Computed values

* Cs₂TaBr₂I₄ [C2/m]: HSE (remark: doubtful: it includes the strain energy of another functional's geometry) energy of formation -1.24 eV/atom
* Ag₂HfCl₆ [P3̄1m]: rVV10 energy of formation -1.38 eV/atom
* TaGeSb [P4/nmm]: HSE (remark: doubtful: it includes the strain energy of another functional's geometry) energy of formation -0.29 eV/atom
* BaNb2O6 [Pbam]: MACE-MPA-0+D3(BJ) (machine-learned potential) energy of formation -2.96 eV/atom
* Li₃Tl₂Br₅ [C2/m]: GGA-PBEsol energy of formation -1.34 eV/atom
* K₂BiSbS₂Se₂ [Cm]: r²SCAN (remark: doubtful: it includes the strain energy of another functional's geometry) energy of formation -0.85 eV/atom
* Li9MgCo2O3 [P-3m1]: r²SCAN energy of formation -0.64 eV/atom
* CrTaC₂ [P4/mmm]: MACE-MPA-0 (machine-learned potential) energy of formation -0.24 eV/atom
* Mg4ZnGa [P4/mmm]: r²SCAN+rVV10 energy of formation -0.05 eV/atom
* Cs₂AgNbS₄ [Fddd]: PET-OMat-S (machine-learned potential) energy of formation -1.07 eV/atom
* Rh4NiZn [C2/m]: LDA (remark: doubtful: it includes the strain energy of another functional's geometry) energy of formation -0.04 eV/atom
* BaTiPt [P4/nmm]: MS-PBEl (remark: doubtful: it includes the strain energy of another functional's geometry) energy of formation -0.58 eV/atom